First-principles data

Within r2SCAN+rVV10, ZnBeO2 (space group Pna21) is found to have a volume of 9 Å³/atom.